formula, symmetry, system, theory, remark, result
CN2Zr6, "P-31m, No. 162", "(10-10) facet, 9.8 Å film", SOGGA, -, density of states N(E) averaged over approximately EF ± 0.2 eV 0.985 states/eV per atom
PdPtScZr, -, "(110) thin film, about 9 Å thick", PBEsol, -, density of states N(E) averaged over approximately EF ± 0.2 eV 0.953 states/eV per atom
AgCuHf2, "P4mm, No. 99", "(110) facet, 9.4 Å film", GAM, -, density of states N(E) averaged over approximately EF ± 0.2 eV 0.654 states/eV per atom
AuMgPtSc, "F-43m, No. 216", "(110) facet, 9.2 Å film", r2SCAN, -, density of states N(E) averaged over approximately EF ± 0.2 eV 0.621 states/eV per atom
Sr4Ag, I4/m, "(001) surface, 8.1 Å film", r2SCAN, doubtful, density of states N(E) averaged over approximately EF ± 0.2 eV 1.002 states/eV per atom
Au4Al, Cmmm, "(010) surface, 14.6 Å film", PBEsol, -, density of states N(E) averaged over approximately EF ± 0.2 eV 0.354 states/eV per atom
Sc2Se, P63/mmc, "(10-11) surface, 8.9 Å film", LDA, -, density of states N(E) averaged over approximately EF ± 0.2 eV 1.204 states/eV per atom
Mo3RuCo2Si3, P3m1, -, HSEsol, -, density of states N(E) averaged over approximately EF ± 0.2 eV 0.413 states/eV per atom
Ba2O4Ta, "I4/mmm, No. 139", "(001) facet, 19.9 Å film", HISS, -, density of states N(E) averaged over approximately EF ± 0.2 eV 0.248 states/eV per atom
Ba3O6Ti2, "I4/mmm, No. 139", "(101) facet, 11.7 Å film", r2SCAN, -, density of states N(E) averaged over approximately EF ± 0.2 eV 0.492 states/eV per atom
Au2GaZr, -, "(110) thin film, about 9 Å thick", r2SCAN, -, density of states N(E) averaged over approximately EF ± 0.2 eV 0.642 states/eV per atom
CrGa3Ti4, "I4/mmm, No. 139", "(100) facet, 6.4 Å film", PBEsol, -, density of states N(E) averaged over approximately EF ± 0.2 eV 1.198 states/eV per atom
Co3AuSn2, P-3m1, -, PBEsol+SOC, -, density of states N(E) averaged over approximately EF ± 0.2 eV 0.795 states/eV per atom; max. atomic spin moment ms 0.858 μ_B; maximum on-site orbital magnetic moment (absolute value) 0.046 μ_B
Pt6SiY2, "R-3m, No. 166", -, r2SCAN, -, density of states N(E) averaged over approximately EF ± 0.2 eV 0.321 states/eV per atom
CaIrSn3, "I4mm, No. 107", "(100) facet, 4.7 Å film", r2SCAN+SOC, -, density of states N(E) averaged over approximately EF ± 0.2 eV 0.519 states/eV per atom
C4Ti3W, "I4/mmm, No. 139", "(100) facet, 4.3 Å film", HSE12s, doubtful, density of states N(E) averaged over approximately EF ± 0.2 eV 0.265 states/eV per atom